{"compound": "trigonal SrMg2As2", "space_group": "P-3m1, trigonal", "system": "(11-20) surface plane, 13.2 Å thick", "method": "HISS", "E_vac − E_CBM [eV]": 2.61}
{"compound": "tetragonal BaPt2As2", "space_group": "I4/mmm, tetragonal", "system": "neutral antisite platinum on the arsenic sublattice (6-fold site), 30 atoms/cell", "method": "PBEsol", "electronic density of states near the Fermi level (within about 0.4 eV) [states/eV per atom]": 0.407}
{"compound": "RbVBr3", "system": "film with its surfaces parallel to the (10-10) planes, around 13 angstroms thick, outermost rubidium swapped out for cesium", "method": "LDA", "work function [eV]": 2.29}
{"compound": "orthorhombic Ga6Al2As7Sb", "space_group": "Pmm2, orthorhombic", "system": "neutral arsenic vacancy (site 2 of 4), 32-atom host supercell, chemical potentials taken from the elemental phases", "method": "r2SCAN", "formation energy E_f [eV]": 4.04}
{"compound": "L10 VIr", "space_group": "P4/mmm, tetragonal", "method": "r2SCAN+D3(BJ)-ATM", "electronic density of states near the Fermi level (within about 0.4 eV) [states/eV per atom]": 1.010}
{"compound": "Ca3Sn", "space_group": "P63/mmc", "system": "(10-10) surface, 12.3 Å film", "method": "HSE06", "work function [eV]": 2.91}
{"compound": "Ca4MoW2SeO16", "space_group": "P2", "method": "HLE17", "remark": "doubtful", "electron effective mass m* [m_e]": 6.84}
{"compound": "rhombohedral Na2TeI6", "space_group": "R-3, rhombohedral", "method": "HSE06+D3", "electron effective mass m* [m_e]": 1.74}
{"compound": "rhombohedral PtNiO2", "space_group": "R-3m, rhombohedral", "system": "(11-20) surface plane, 7.1 Å thick", "method": "PBEsol", "remark": "not the ground state", "electronic density of states near the Fermi level (within about 0.2 eV) [states/eV per atom]": 0.555, "maximum spin magnetic moment on a single atom [μ_B]": 0.964}
{"compound": "rhombohedral Li3CuCl4", "space_group": "R3m, rhombohedral", "system": "bromine-for-chlorine substitution (site 4 of 4), on 1 of 16 sublattice sites", "method": "r2SCAN", "ΔE_sub [eV]": 0.49}
{"compound": "orthorhombic SiGeO4", "space_group": "Cmmm, orthorhombic", "system": "(010) surface plane, 9.2 Å thick", "method": "HSE06@PBE", "ionization potential (IP) [eV]": 8.87}
{"compound": "Nb3In", "space_group": "P4/mmm", "system": "Hg substituting for In, 1 in 8", "method": "SOGGA11", "ΔE_sub [eV]": 0.16}
{"compound": "monoclinic potassium hexafluoroarsenate", "space_group": "C2/m, monoclinic", "system": "(010) surface plane, 11.5 Å thick", "method": "HSE06", "calculated VBM–CBM gap [eV]": 8.34}
{"compound": "cubic Cr2Rh", "space_group": "Fd-3m, cubic", "system": "manganese-for-chromium substitution, on 1 of 16 sublattice sites", "method": "PBEsol", "electronic density of states near the Fermi level (within about 0.4 eV) [states/eV per atom]": 0.917}
{"compound": "triclinic Cu2C3S3", "space_group": "P-1, triclinic", "method": "OFR2", "electronic density of states near the Fermi level (within about 0.4 eV) [states/eV per atom]": 0.224}
{"compound": "cubic calcium metasilicate perovskite", "system": "ruthenium-for-silicon substitution, on 1 of 7 sublattice sites", "method": "HSE06", "remark": "doubtful: it includes the strain energy of another functional's geometry", "ΔE_sub [eV]": 6.12}
{"compound": "triclinic Ga4Al2AsSb5", "space_group": "P1, triclinic", "system": "neutral antisite gallium on the aluminum sublattice (next to 4 Sb), 36-atom host supercell, chemical potentials taken from the elemental phases", "method": "HSE06", "remark": "doubtful: it includes the strain energy of another functional's geometry", "formation energy E_f [eV]": 0.06}
{"compound": "SrCa2Al", "space_group": "P4/mmm", "system": "(110) surface, 10.7 Å film", "method": "SevenNet-0 (machine-learned potential)", "γ_surf [J m-2]": 0.25}
{"compound": "rhombohedral InSnI3", "space_group": "R-3, rhombohedral", "system": "neutral indium vacancy, 30-atom host supercell, chemical potentials taken from the elemental phases", "method": "PET-OMAD-S (machine-learned potential)", "formation energy E_f [eV]": 0.19}
{"compound": "Cd3Zn4Te7", "space_group": "R3m", "system": "neutral Cd vacancy (site 3 of 3), 42-atom cell, from the pure elements", "method": "r2SCAN", "formation energy E_f [eV]": 2.56}
{"compound": "VCoNi2", "space_group": "P4/mmm", "method": "HSE06", "remark": "doubtful: the average over energy may be far from the value at the Fermi level itself, and can even change the other way", "electronic density of states near the Fermi level (within about 0.4 eV) [states/eV per atom]": 0.510}
{"compound": "tetragonal Sn2ZrTiO6", "space_group": "I4mm, tetragonal", "method": "LDA", "harmonic mean of the directional hole effective masses [m_e]": 0.473}
{"compound": "tetragonal Zr2TiSi2", "space_group": "P4/mbm, tetragonal", "system": "vanadium-for-titanium substitution, on 1 of 6 sublattice sites", "method": "PBEsol", "ΔE_sub [eV]": 0.53}
{"compound": "tetragonal Ba2SnBi2", "space_group": "P4/mbm, tetragonal", "system": "(100) surface plane, 16.8 Å thick", "method": "r2SCAN+SOC", "remark": "doubtful: it includes the strain energy of another functional's geometry", "γ_surf [J m-2]": 0.28}